Calculated properties

We ran transition-state theory on r2SCAN+rVV10 on the reaction O-[C3H9Si]* + ZrCl4 → O-ZrCl3* + [C3H9Si]Cl at a full inhibitor layer of (dimethylamino)trimethylsilane (bound by SiMe3(NMe2) + H* → SiC3H9* + C2H7N; 2.8 per nm²) on amorphous SiO2 with 4.1 OH per nm² (1.45 nm² cell, gas at 10 Pa) (remark: not checked against measurements; one patch of a glass that a learned potential made; the slab has a lower form; with estimated vibrations) and found that its base-10 logarithm of the Arrhenius A factor for reaction from the adsorbed precursor state in s⁻¹ at 250 °C is 11.1 and its log10 of the first-order rate constant for reaction of the adsorbed species, in s⁻¹, at 250 °C is -4.9.

We ran transition-state theory on r2SCAN+rVV10 on the reaction Ru(dmbd)(CO)3 → Ru(dmbd)(CO)2* + CO* (Ru(dmbd)(CO)3 = tricarbonyl(2,3-dimethylbutadiene)ruthenium) at a full inhibitor layer of butylphosphonic acid (bound by BuPO3H2 → PC4H10O3* + ½ H2; 5.7 per nm²), less one molecule per cell, on Ru (0001), bare (1.57 nm² supercell, gas pressure 10 Pa) (remark: not checked against measurements; from a constrained structure, not a true saddle; the reference layer relaxed to a lower form; the top may be a constrained point on the way into the layer; with estimated vibrations) and found that its base-10 logarithm of the Arrhenius A factor for reaction from the adsorbed precursor state in s⁻¹ at 250 °C is 12.1 and its log10 of the first-order rate constant for reaction of the adsorbed species, in s⁻¹, at 250 °C is -15.8.

We ran transition-state theory on r2SCAN+rVV10 on the reaction O-H* + MoCl5 → O-MoCl4* + HCl at a full inhibitor layer of ethanol (bound by EtOH + OH* → C2H5O* + H2O; 4.7 per nm²), less one molecule per cell, on amorphous Ta2O5 with 4.7 OH/nm² (1.27 nm² supercell, gas pressure 10 Pa) (remark: not checked against measurements; a surface atom is drawn up, over an unknown barrier; from a constrained structure, not a true saddle; one patch of a glass that a learned potential made; the slab has a lower form; the top may be a constrained point on the way into the layer; with estimated vibrations) and found that its base-10 logarithm of the Arrhenius A factor for reaction from the adsorbed precursor state in s⁻¹ at 400 °C is 13.2 and its log10 of the first-order rate constant for reaction of the adsorbed species, in s⁻¹, at 400 °C is 5.2.

We ran transition-state theory on r2SCAN+rVV10 on the reaction Ru(chd)(CO)3 → Ru(chd)(CO)2* + CO (Ru(chd)(CO)3 = tricarbonyl(1,3-cyclohexadiene)ruthenium) at a full inhibitor layer of acetylacetone (enol) (bound by Hacac + NH2* → C5H7O2* + NH3; 3.4 per nm²) on amorphous Si3N4 film surface with NH2 and NH site densities of 4.3 and 4.3 nm⁻², respectively (1.16 nm² supercell, gas pressure 10 Pa) (remark: not checked against measurements; from a constrained structure, not a true saddle; its edge-sharing tetrahedra may be unusually reactive; one patch of a glass that a learned potential made; the slab has a lower form; with estimated vibrations) and found that its base-10 logarithm of the Arrhenius A factor for reaction from the adsorbed precursor state in s⁻¹ at 250 °C is 13.4 and its log10 of the first-order rate constant for reaction of the adsorbed species, in s⁻¹, at 250 °C is -40.6.

When the reaction Ru(tmm)(CO)3 → Ru(tmm)(CO)2* + CO (Ru(tmm)(CO)3 = tricarbonyl(trimethylenemethane)ruthenium) at a full inhibitor layer of acetic acid (bound by AcOH + OH* → C2H3O2* + H2O; 5.7 per nm²) on native oxide of Co metal (wurtzite CoO(0001) model, 5.7 bridging OH groups per nm²) (1.40 nm² supercell, gas pressure 10 Pa) is calculated with transition-state theory on r2SCAN+rVV10 (remark: not checked against measurements; from a constrained structure, not a true saddle; with estimated vibrations), the base-10 logarithm of the Arrhenius A factor for reaction from the adsorbed precursor state in s⁻¹ at 250 °C is 13.0 and the log10 of the first-order rate constant for reaction of the adsorbed species, in s⁻¹, at 250 °C is -37.5.

When the reaction aniline → C6H6N* + H* (by C-H scission) on bare NiSi(010), in the setting Pnma, whose b is the shortest axis (1.13 nm² cell, gas at 10 Pa) is calculated with transition-state theory on r2SCAN+rVV10 (remark: this method missed its lab check on sticking probabilities; the slab has a lower form; with estimated vibrations), the base-10 logarithm of the Arrhenius A factor for reaction from the adsorbed precursor state in s⁻¹ at 250 °C is 12.9 and the log10 of the first-order rate constant for reaction of the adsorbed species, in s⁻¹, at 250 °C is 1.0.

When the reaction RuCp2 → C10H9Ru* + H* (by C-H scission, with the H going to the surface's N; RuCp2 = bis(cyclopentadienyl)ruthenium) at a full inhibitor layer of ethanol (bound by EtOH → C2H5O* + ½ H2; 6.7 per nm²) on bare TiN(100) slab (1.78 nm² supercell, gas pressure 10 Pa) is calculated with transition-state theory on r2SCAN+rVV10 (remark: not checked against measurements; from a constrained structure, not a true saddle; with estimated vibrations), the base-10 logarithm of the Arrhenius A factor for reaction from the adsorbed precursor state in s⁻¹ at 250 °C is 12.8 and the log10 of the first-order rate constant for reaction of the adsorbed species, in s⁻¹, at 250 °C is -25.3.

When the reaction MoO2Cl2 → MoOCl2* + O* at a full inhibitor layer of acetic acid (bound by AcOH → C2H3O2* + ½ H2; 7.4 per nm²) on W (110), bare (1.48 nm² supercell, gas pressure 10 Pa) is calculated with transition-state theory on r2SCAN+rVV10 (remark: not checked against measurements; from a constrained structure, not a true saddle; the adsorbed precursor is ionized, so this holds only at about one per cell; the inhibitors move aside, over an unknown barrier; the top may be a constrained point on the way into the layer; with estimated vibrations), the base-10 logarithm of the Arrhenius A factor for reaction from the adsorbed precursor state in s⁻¹ at 400 °C is 12.0 and the log10 of the first-order rate constant for reaction of the adsorbed species, in s⁻¹, at 400 °C is -5.2.

When the reaction HfCp(NMe2)3 → Hf(C5H5)(NMe2)2* + NMe2* (HfCp(NMe2)3 = (cyclopentadienyl)tris(dimethylamido)hafnium) at a full inhibitor layer of methanesulfonic acid (bound by MeSO3H → CH3SO3* + ½ H2; 5.4 per nm²), less one molecule per cell, on bare Cu(111) (1.48 nm² cell, gas at 10 Pa) is calculated with transition-state theory on r2SCAN+rVV10 (remark: not checked against measurements; an unconfirmed saddle; the inhibitors move aside, over an unknown barrier; the reference layer relaxed to a lower form; with estimated vibrations), the base-10 logarithm of the Arrhenius A factor for reaction from the adsorbed precursor state in s⁻¹ at 250 °C is 9.8 and the log10 of the first-order rate constant for reaction of the adsorbed species, in s⁻¹, at 250 °C is -6.8.

When the reaction O-[C3H9Si]* + Ru(EtCp)2 → O-Ru(EtCp)* + [C3H9Si]EtCp (Ru(EtCp)2 = bis(ethylcyclopentadienyl)ruthenium) at a full inhibitor layer of (dimethylamino)trimethylsilane (bound by SiMe3(NMe2) + H* → SiC3H9* + C2H7N; 2.7 per nm²), less one molecule per cell, on amorphous Al2O3 with 7.2 OH/nm² (1.11 nm² supercell, gas pressure 10 Pa) is calculated with transition-state theory on r2SCAN+rVV10 (remark: not checked against measurements; one patch of a glass that a learned potential made; the slab has a lower form; with estimated vibrations), the base-10 logarithm of the Arrhenius A factor for reaction from the adsorbed precursor state in s⁻¹ at 250 °C is 11.9 and the log10 of the first-order rate constant for reaction of the adsorbed species, in s⁻¹, at 250 °C is -23.0.

When the reaction [C5H7O2]* + HfCl4 → Cl* + [C5H7O2]HfCl3* at a full inhibitor layer of acetylacetone (enol) (bound by Hacac + OH* → C5H7O2* + H2O; 3.3 per nm²), less one molecule per cell, on amorphous HfO2 with 6.7 OH/nm² (1.19 nm² supercell, gas pressure 10 Pa) is calculated with transition-state theory on r2SCAN+rVV10 (remark: not checked against measurements; a surface atom is drawn up, over an unknown barrier; from a constrained structure, not a true saddle; one patch of a glass that a learned potential made; the top lies beyond the product, and no barrier on the way was located; with estimated vibrations), the base-10 logarithm of the Arrhenius A factor for reaction from the adsorbed precursor state in s⁻¹ at 250 °C is 13.1.

When the reaction Hf(NMe2)4 → Hf(NMe2)3* + NMe2* (Hf(NMe2)4 = tetrakis(dimethylamido)hafnium) on bare CoSi2(111), ending in a Si-Co-Si trilayer (1.10 nm² cell, gas at 10 Pa) is calculated with transition-state theory on r2SCAN+rVV10 (remark: this method missed its lab check on sticking probabilities; crowded by its periodic images), the base-10 logarithm of the Arrhenius A factor for reaction from the adsorbed precursor state in s⁻¹ at 250 °C is 13.2 and the log10 of the first-order rate constant for reaction of the adsorbed species, in s⁻¹, at 250 °C is 7.9.